Formula & Space group & System & Theory & Remark & Result \\
\hline
LaV3O9 & P21/m & Si on V's site, site 2e at 0.74 0.25 0.35, in the growth that favours it most & r²SCAN with HSE06 band edges & - & formation energy with Fermi level at valence band top (charge +2) 1.56 eV; formation energy with Fermi level at valence band top (charge 0) 2.56 eV; formation energy with Fermi level at valence band top (charge -1) 3.96 eV \\
ferroelectric orthorhombic HfO$_2$ & - & hafnium-site titanium, under the most favorable growth conditions for the defect & r²SCAN with HSE06 band edges & - & formation energy with Fermi level at valence band top (charge +2) -1.01 eV; formation energy with Fermi level at valence band top (charge 0) 0.56 eV; formation energy with Fermi level at valence band top (charge -1) 4.58 eV; formation energy with Fermi level at valence band top (charge -2) 9.65 eV \\
orthorhombic As$_2$O$_5$ & - & arsenic-site tungsten, Wyckoff position 4a at (0.12, 0.65, 0.9), chemical potentials set by the host's decomposition phases & r²SCAN with HSE06 band edges & further charges may be stable & formation energy with Fermi level at valence band top (charge +1) -1.91 eV; formation energy with Fermi level at valence band top (charge 0) 1.00 eV \\
Sr2MgH6 & P-3m1 & interstitial Mg, in equilibrium with the phases into which the crystal would decompose & r²SCAN with HSE06 band edges & further charges may be stable & formation energy with Fermi level at valence band top (charge +1) -0.45 eV; formation energy with Fermi level at valence band top (charge 0) 3.25 eV \\
ScAl$_7$N$_8$ & No. 8 & scandium-site magnesium, under the most favorable growth conditions for the defect & r²SCAN with HSE06 band edges & further charges may be stable & formation energy with Fermi level at valence band top (charge 0) 0.90 eV \\
bismuthinite (Bi$_2$S$_3$) & No. 62 & sulfur-site chlorine, Wyckoff 4c, x = 0.21, y = 0.25, z = 0.31, in the chemical potential limit that most favors the defect & r²SCAN+rVV10 with HSE06 band edges & further charges may be stable & formation energy with Fermi level at valence band top (charge -1) 2.44 eV \\
corundum-type In2O3 & R-3c & S on O's site, in the growth that favours it most & r²SCAN with HSE06 band edges & further charges may be stable & formation energy with Fermi level at valence band top (charge +1) 0.53 eV \\
o-Zr$_3$N$_4$ & - & zirconium-site niobium, Wyckoff 4c, x = 0.07, y = 0.25, z = 0.12, at equilibrium with the competing phases the host would decompose into & r²SCAN with HSE06 band edges & further charges may be stable & formation energy with Fermi level at valence band top (charge +1) -1.31 eV; formation energy with Fermi level at valence band top (charge 0) 0.65 eV \\